Calculated properties

[r²SCAN] indium gallium oxide (amorphous, 1 In per 2 Ga), In atom (bonded to 6 O; 3.72 Å from the defect) at interstitial H (charge -1; as a hydroxyl; nearest metals Ga at 2.5 Å, Ga at 2.6 Å, In at 2.9 Å, In at 3.1 Å and Ga at 3.3 Å) (remark: such values missed their lab check, which had only other elements; a learned potential made the glass; it may ionize in a larger cell; metals trap two of the electrons, and in HSE06 such forms are almost never as stable as charge +1): ¹¹⁵In quadrupolar coupling constant C_Q = 137 MHz, quadrupole asymmetry parameter η = 0.38
[LAK on r²SCAN geometries] melt-quenched amorphous InGaZnO4 (quench rate 270 K/ps), In atom (bonded to 6 O; 3.53 Å from the defect) (the lower in coupling of 2 such) at an O vacancy with one H 2.7 Å away (charge -1; as H on metal; the missing O was bonded to 1 In, 1 Ga and 1 Zn; the metals nearest to the vacant site are In at 1.3 Å, Ga at 1.6 Å, Zn at 2.7 Å, In at 3.1 Å and Ga at 3.4 Å) (remark: such values missed their lab check, which had only other elements; a learned potential made the glass; metals trap two of the electrons, and in HSE06 such forms are almost never as stable as charge +1): ¹¹⁵In quadrupolar coupling constant C_Q = -227 MHz
[LAK on r²SCAN geometries] amorphous In-Zn oxide (In:Zn = 2:1), In atom (with a share of the trapped electrons; neighbours O at 2.13, 2.13, 2.15 and 2.53 Å; nearest metal In at 2.84 Å; 2.26 Å from the defect) at an O vacancy holding one H (charge -1; as H on metal; the missing O was bonded to 4 In; nearest metals In at 2.0 Å, In at 2.2 Å, In at 2.3 Å, In at 2.6 Å and Zn at 3.5 Å) (remark: such values missed their lab check, which had only other elements; a learned potential made the glass; it may ionize in a larger cell; metals trap two of the electrons, and in HSE06 such forms are almost never as stable as charge +1; the sign means little, as η is near 1): ¹¹⁵In quadrupolar coupling constant C_Q = -190 MHz, quadrupole asymmetry parameter η = 0.86
[HSE06 on r²SCAN geometries] amorphous In-Zn oxide (In:Zn = 1:1), In atom (bonded to 5 O; 3.48 Å from the defect) at interstitial H (charge -1; as a hydroxyl; nearest metals Zn at 2.3 Å, In at 2.5 Å, Zn at 2.5 Å, Zn at 2.7 Å and In at 3.0 Å) (remark: such values missed their lab check, which had only other elements; a learned potential made the glass; it may ionize in a larger cell; metals trap two of the electrons, and in HSE06 such forms are almost never as stable as charge +1; includes a lasting rearrangement of the glass): ¹¹⁵In quadrupolar coupling constant C_Q = -308 MHz
[r²SCAN] amorphous InGaZnO_x (In/Ga/Zn molar ratio 3/2/1), In atom (bonded to 6 O; 3.78 Å from the defect) at an O vacancy with one H 2.3 Å away (charge -1; as H on metal; the missing O was bonded to 2 In and 2 Ga; the metals nearest to the vacant site are In at 1.8 Å, Ga at 2.2 Å, In at 2.4 Å, Ga at 2.4 Å and In at 2.8 Å) (remark: such values missed their lab check, which had only other elements; a learned potential made the glass; metals trap two of the electrons, and in HSE06 such forms are almost never as stable as charge +1): ¹¹⁵In quadrupolar coupling constant C_Q = 264 MHz, quadrupole asymmetry parameter η = 0.23
[LAK on r²SCAN geometries] In2O3 in the amorphous phase, In atom (neighbours O at 2.11, 2.21, 2.22, 2.23, 2.45 and 2.51 Å; H at 1.92 Å; nearest metal In at 3.33 Å; 1.92 Å from the defect) at an O vacancy with one H 3.8 Å away (charge -1; as H on metal; the missing O was bonded to 3 In; the metals nearest to the vacant site are In at 1.8 Å, In at 1.9 Å, In at 2.2 Å, In at 3.5 Å and In at 3.5 Å) (remark: such values missed their lab check, which had only other elements; a learned potential made the glass; it may ionize in a larger cell; metals trap two of the electrons, and in HSE06 such forms are almost never as stable as charge +1): ¹¹⁵In quadrupolar coupling constant C_Q = 211 MHz, quadrupole asymmetry parameter η = 0.47
[LAK on r²SCAN geometries] indium zinc oxide (amorphous, 1 In per 3 Zn), In atom (with a share of the trapped electrons; neighbours O at 2.09, 2.13, 2.16 and 2.63 Å; nearest metal Zn at 2.65 Å; 3.57 Å from the defect) at interstitial H (charge -1; as a hydroxyl; nearest metals Zn at 2.3 Å, Zn at 2.4 Å, Zn at 2.5 Å, Zn at 2.5 Å and Zn at 2.5 Å) (remark: such values missed their lab check, which had only other elements; a learned potential made the glass; it may ionize in a larger cell; metals trap two of the electrons, and in HSE06 such forms are almost never as stable as charge +1): ¹¹⁵In quadrupolar coupling constant C_Q = -167 MHz, quadrupole asymmetry parameter η = 0.66
[r²SCAN] indium gallium oxide (amorphous, 3 In per 1 Ga), In atom (bonded to 6 O; to 5 O without the defect; 3.68 Å from the defect) at an O vacancy holding one H (charge -1; as H on metal; the missing O was bonded to 3 In and 1 Ga; nearest metals Ga at 1.7 Å, In at 1.9 Å, In at 2.4 Å, In at 2.5 Å and In at 3.6 Å) (remark: such values missed their lab check, which had only other elements; a learned potential made the glass; it may ionize in a larger cell; metals trap two of the electrons, and in HSE06 such forms are almost never as stable as charge +1): ¹¹⁵In quadrupolar coupling constant C_Q = 279 MHz, quadrupole asymmetry parameter η = 0.50
[r²SCAN] indium gallium oxide (amorphous, 1 In per 1 Ga), In atom (neighbours O at 2.08, 2.15, 2.16, 2.22 and 2.44 Å; H at 1.82 Å; nearest metal Ga at 3.03 Å; 1.82 Å from the defect) at an O vacancy holding one H (charge -1; as H on metal; the missing O was bonded to 3 In and 1 Ga; nearest metals In at 1.6 Å, Ga at 1.7 Å, In at 2.4 Å, In at 2.4 Å and Ga at 3.6 Å) (remark: such values missed their lab check, which had only other elements; a learned potential made the glass; metals trap two of the electrons, and in HSE06 such forms are almost never as stable as charge +1): ¹¹⁵In quadrupolar coupling constant C_Q = -297 MHz, quadrupole asymmetry parameter η = 0.59
[r²SCAN with semicore states] amorphous InGaZnO_x (In/Ga/Zn molar ratio 4/1/1), In atom (bonded to 5 O at 2.09 to 2.32 Å), quenched structure 5, no defects (remark: such values missed their lab check, which had only other elements; a learned potential made the glass): ¹¹⁵In quadrupolar coupling constant C_Q = -245 MHz
[HSE06 on r²SCAN geometries] amorphous In-Ga-Zn oxide (In:Ga:Zn = 1:3:6), In atom (bonded to 5 O; 2.55 Å from the defect) at interstitial H (charge -1; as a hydroxyl; nearest metals Zn at 2.4 Å, In at 2.6 Å, Ga at 2.6 Å, Ga at 2.6 Å and Zn at 2.7 Å) (remark: such values missed their lab check, which had only other elements; a learned potential made the glass; metals trap two of the electrons, and in HSE06 such forms are almost never as stable as charge +1): ¹¹⁵In quadrupolar coupling constant C_Q = 155 MHz
[LAK on r²SCAN geometries] indium gallium oxide (amorphous, 2 In per 1 Ga), In atom (bonded to 6 O at 2.07 to 2.31 Å), quenched structure 4, no defects (remark: such values missed their lab check, which had only other elements; a learned potential made the glass): ¹¹⁵In quadrupolar coupling constant C_Q = 158 MHz
[HSE06 on r²SCAN geometries] amorphous InGaZnO_x (In/Ga/Zn molar ratio 2/2/1), In atom (bonded to 5 O; to 6 O without the defect; 3.27 Å from the defect) at interstitial H (charge +1; as a hydroxyl; nearest metals In at 2.7 Å, Zn at 2.9 Å, In at 3.0 Å, Zn at 3.0 Å and In at 3.0 Å) (remark: such values missed their lab check, which had only other elements; a learned potential made the glass; includes a lasting rearrangement of the glass): ¹¹⁵In quadrupolar coupling constant C_Q = 127 MHz
[LAK on r²SCAN geometries] amorphous In-Ga-Zn oxide (In:Ga:Zn = 2:3:1), In atom (bonded to 5 O; 3.19 Å from the defect) at an O vacancy (charge +2; the missing O was bonded to 2 In, 1 Ga and 1 Zn; nearest metals In at 2.1 Å, Ga at 2.2 Å, In at 2.3 Å, Zn at 2.6 Å and In at 3.2 Å) (remark: such values missed their lab check, which had only other elements; a learned potential made the glass): ¹¹⁵In quadrupolar coupling constant C_Q = 239 MHz
[HSE06 on r²SCAN geometries] indium zinc oxide (amorphous, 5 In per 1 Zn), In atom (bonded to 6 O; 3.71 Å from the defect) at interstitial H (charge -1; as a hydroxyl; nearest metals Zn at 2.5 Å, In at 2.7 Å, In at 2.9 Å, In at 2.9 Å and In at 3.1 Å) (remark: such values missed their lab check, which had only other elements; a learned potential made the glass; it may ionize in a larger cell; metals trap two of the electrons, and in HSE06 such forms are almost never as stable as charge +1; includes a lasting rearrangement of the glass): ¹¹⁵In quadrupolar coupling constant C_Q = 240 MHz
[r²SCAN] amorphous InGaZnO_x (In/Ga/Zn molar ratio 2/1/1), In atom (bonded to 5 O; 2.80 Å from the defect) at an O vacancy with one H 2.1 Å away (charge -1; as H on metal; the missing O was bonded to 2 In and 1 Ga; the metals nearest to the vacant site are Ga at 1.5 Å, In at 1.7 Å, In at 2.3 Å, Ga at 3.8 Å and In at 3.9 Å) (remark: such values missed their lab check, which had only other elements; a learned potential made the glass; metals trap two of the electrons, and in HSE06 such forms are almost never as stable as charge +1): ¹¹⁵In quadrupolar coupling constant C_Q = -346 MHz, quadrupole asymmetry parameter η = 0.38
[r²SCAN] amorphous InGaZnO_x (In/Ga/Zn molar ratio 5/1/6), In atom (bonded to 5 O; 3.59 Å from the defect) at an O vacancy with one H 2.7 Å away (charge -1; as H on metal; the missing O was bonded to 1 In and 3 Zn; the metals nearest to the vacant site are Zn at 1.6 Å, Zn at 1.8 Å, In at 2.0 Å, Zn at 2.2 Å and Zn at 3.1 Å) (remark: such values missed their lab check, which had only other elements; a learned potential made the glass; it may ionize in a larger cell; metals trap two of the electrons, and in HSE06 such forms are almost never as stable as charge +1): ¹¹⁵In quadrupolar coupling constant C_Q = -210 MHz, quadrupole asymmetry parameter η = 0.66
[LAK on r²SCAN geometries] amorphous In-Ga-Zn oxide (In:Ga:Zn = 3:1:1), In atom (bonded to 5 O at 2.07 to 2.29 Å), defect-free, quenched sample 8 (remark: such values missed their lab check, which had only other elements; a learned potential made the glass): ¹¹⁵In quadrupolar coupling constant C_Q = -177 MHz
[HSE06 on r²SCAN geometries] amorphous InGaZnO_x (In/Ga/Zn molar ratio 2/1/3), In atom (bonded to 5 O; 2.18 Å from the defect) at an O vacancy (charge 0; the missing O was bonded to 2 In and 1 Zn; nearest metals Zn at 1.3 Å, In at 2.1 Å, In at 2.2 Å, Ga at 2.9 Å and Ga at 3.0 Å) (remark: such values missed their lab check, which had only other elements; a learned potential made the glass): ¹¹⁵In quadrupolar coupling constant C_Q = -271 MHz
[LAK on r²SCAN geometries] amorphous InGaZnO_x (In/Ga/Zn molar ratio 1/2/1), In atom (bonded to 6 O at 2.11 to 2.32 Å), quenched structure 6, no defects (remark: such values missed their lab check, which had only other elements; a learned potential made the glass): ¹¹⁵In quadrupolar coupling constant C_Q = -209 MHz
[HSE06 on r²SCAN geometries] amorphous InGaZnO_x (In/Ga/Zn molar ratio 10/1/1), In atom (neighbours O at 2.10, 2.14, 2.14 and 2.21 Å; H at 1.80 Å; nearest metal In at 3.32 Å; 1.8 Å from the defect) at an O vacancy with one H 3.1 Å away (charge -1; as H on metal; the missing O was bonded to 4 In; the metals nearest to the vacant site are In at 1.7 Å, In at 1.9 Å, In at 2.2 Å, In at 3.1 Å and In at 3.7 Å) (remark: such values missed their lab check, which had only other elements; a learned potential made the glass; it may ionize in a larger cell; metals trap two of the electrons, and in HSE06 such forms are almost never as stable as charge +1): ¹¹⁵In quadrupolar coupling constant C_Q = -161 MHz, quadrupole asymmetry parameter η = 0.76
[r²SCAN with semicore states] indium gallium oxide (amorphous, 1 In per 5 Ga), In atom (bonded to 6 O at 2.08 to 2.34 Å), quenched structure 8, no defects (remark: such values missed their lab check, which had only other elements; a learned potential made the glass): ¹¹⁵In quadrupolar coupling constant C_Q = 255 MHz
[r²SCAN] indium zinc oxide (amorphous, 1 In per 2 Zn), In atom (bonded to 4 O; 3.59 Å from the defect) at an O vacancy holding two H (charge 0; as two H on metals; the missing O was bonded to 1 In and 3 Zn; nearest metals Zn at 1.8 Å, In at 1.8 Å, Zn at 2.2 Å, Zn at 2.7 Å and In at 3.2 Å) (remark: such values missed their lab check, which had only other elements; a learned potential made the glass): ¹¹⁵In quadrupolar coupling constant C_Q = -230 MHz, quadrupole asymmetry parameter η = 0.48
[r²SCAN] amorphous InGaZnO_x (In/Ga/Zn molar ratio 5/1/3), In atom (bonded to 5 O; 3.90 Å from the defect) at an O vacancy holding two H (charge +2; as one H on metal and a hydroxyl; the missing O was bonded to 2 In, 1 Ga and 1 Zn; nearest metals In at 2.2 Å, Zn at 2.2 Å, In at 2.3 Å, Ga at 2.3 Å and In at 3.4 Å) (remark: such values missed their lab check, which had only other elements; a learned potential made the glass): ¹¹⁵In quadrupolar coupling constant C_Q = -155 MHz, quadrupole asymmetry parameter η = 0.64